Calculated properties

Zr3S3Se2Te (P3m1), Sc substituting for Zr (next to 6 S), 1 in 12 / r2SCAN+D3(BJ) / electronic DOS in a window of about ±0.4 eV centered on the Fermi energy: 0.190 states/eV per atom
TaNb5Ru6 (Immm, #71) / DFT (PBEsol) / electronic DOS in a window of about ±0.4 eV centered on the Fermi energy: 0.714 states/eV per atom / polycrystalline shear modulus in the Voigt-Reuss-Hill approximation: 89.47 GPa / polycrystalline Young's modulus (Hill): 240.5 GPa / Poisson's ratio (Voigt–Reuss–Hill average): 0.344 / aggregate compressional wave velocity VP: 5.800 km s⁻¹ / transverse acoustic velocity vT in polycrystalline form: 2.827 km s⁻¹
Y7Ni2TeSe (Imm2, #44) / SOGGA / electronic DOS in a window of about ±0.4 eV centered on the Fermi energy: 0.934 states/eV per atom
Cu3SbS4 (Pmn21), Pb substituting for Cu (site 1 of 2), 1 in 12 / DFT (r2SCAN) / electronic DOS in a window of about ±0.4 eV centered on the Fermi energy: 0.351 states/eV per atom
Sr2Pd3Ge (R-3m, #166), neutral Sr vacancy (V_Sr), supercell size: 24 atoms / r2SCAN+SOC / electronic DOS in a window of about ±0.4 eV centered on the Fermi energy: 0.333 states/eV per atom
PdPS (P213), neutral S vacancy, 24-atom cell / DFT (LDA) / electronic DOS in a window of about ±0.4 eV centered on the Fermi energy: 0.442 states/eV per atom
LaPdP (P63/mmc, #194), substitutional Ag impurity at the Pd site (Ag_Pd), 1 in every 8 substituted / r2SCAN+SOC (remark: doubtful) / electronic DOS in a window of about ±0.4 eV centered on the Fermi energy: 0.498 states/eV per atom
In2AlAs3 (P-3m1, #164) / hybrid DFT (HSE06) (remark: doubtful) / electronic DOS in a window of about ±0.4 eV centered on the Fermi energy: 0.383 states/eV per atom
La2Cu3MnGe4 (C222, #21) / DFT (PBEsol) / electronic DOS in a window of about ±0.4 eV centered on the Fermi energy: 0.439 states/eV per atom / electron spin polarization in an energy window around EF: -12.19 % / largest local magnetic moment (spin contribution): 3.345 μB
Y5Zn2Bi (I4/mcm, #140), neutral Y vacancy (V_Y) (12-fold site), supercell size: 32 atoms / DFT (LDA) / electronic DOS in a window of about ±0.4 eV centered on the Fermi energy: 0.999 states/eV per atom
Sr2CaPt7Al2 (R-3m, #166), substitutional Pb impurity at the Al site (Pb_Al), Pb doping level: 25% / DFT (PBEsol) / electronic DOS in a window of about ±0.4 eV centered on the Fermi energy: 0.414 states/eV per atom
BaGa3Al4 (P4/mmm) / DFT (PBEsol) (remark: doubtful) / electronic DOS in a window of about ±0.4 eV centered on the Fermi energy: 0.263 states/eV per atom
HfSi2 (C2/c, #15), substitutional Zn impurity at the Si site (Zn_Si) (next to 6 Hf and 2 Si), 1 in every 20 substituted / OFR2 / electronic DOS in a window of about ±0.4 eV centered on the Fermi energy: 0.212 states/eV per atom
Nb7Rh (R-3m, #166), neutral H interstitial (H_i), supercell size: 32 atoms / DFT (PBEsol) / electronic DOS in a window of about ±0.4 eV centered on the Fermi energy: 0.816 states/eV per atom
ZrTiNb2I12 (C2/m, #12) / rev-vdW-DF2 / electronic DOS in a window of about ±0.4 eV centered on the Fermi energy: 0.872 states/eV per atom / electron spin polarization in an energy window around EF: 6.05 % / largest local magnetic moment (spin contribution): 0.157 μB
Ba2FeTaO6 (P4/mmm), neutral O vacancy (next to 2 Fe), 30-atom cell / hybrid DFT (HSE06) (remark: not the ground state) / electronic DOS in a window of about ±0.4 eV centered on the Fermi energy: 0.056 states/eV per atom / electron spin polarization in an energy window around EF: -80.16 % / total spin magnetic moment of the cell: 13.03 μB / largest local magnetic moment (spin contribution): 3.908 μB
Ni8AgCu4Sn3 (Pmmm, #47), substitutional Mn impurity at the Ni site (Mn_Ni) (next to 2 Ag, 4 Cu, 4 Ni and 2 Sn), 1 in every 16 substituted / DFT (PBEsol) / electronic DOS in a window of about ±0.4 eV centered on the Fermi energy: 0.514 states/eV per atom / electron spin polarization in an energy window around EF: -8.76 % / total spin magnetic moment of the cell: 3.188 μB / largest local magnetic moment (spin contribution): 3.331 μB
LaScPt2 (P4/mmm, #123) / vdW-DF2 / electronic DOS in a window of about ±0.4 eV centered on the Fermi energy: 0.833 states/eV per atom
V3Ag2 (I4/mmm), Fe substituting for V (8-fold site), 1 in 15 / HISS / electronic DOS in a window of about ±0.4 eV centered on the Fermi energy: 0.530 states/eV per atom
TaWCo3 (Cc, #9) / DFT (r2SCAN) / electronic DOS in a window of about ±0.4 eV centered on the Fermi energy: 0.785 states/eV per atom / alloy formation enthalpy from the Fdd2 parent compounds Ta2Co3 and W2Co3: -7.165 meV per atom
In3N2P (P3m1, #156) / DFT (PBEsol) / electronic DOS in a window of about ±0.4 eV centered on the Fermi energy: 0.083 states/eV per atom
TiNbMo14 (Cmmm, #65), neutral Nb-on-Mo antisite defect (Nb_Mo) (site 3 of 6), supercell size: 32 atoms / DFT (r2SCAN) / electronic DOS in a window of about ±0.4 eV centered on the Fermi energy: 0.525 states/eV per atom
ZrZn3 (P63/mmc, #194), neutral Zn vacancy (V_Zn), supercell size: 24 atoms / DFT (PBEsol) / electronic DOS in a window of about ±0.4 eV centered on the Fermi energy: 0.443 states/eV per atom
La2Ir3CuAl4 (C222), neutral Cu-on-Al antisite (site 1 of 3), 30-atom cell / r2SCAN+SOC / electronic DOS in a window of about ±0.4 eV centered on the Fermi energy: 0.591 states/eV per atom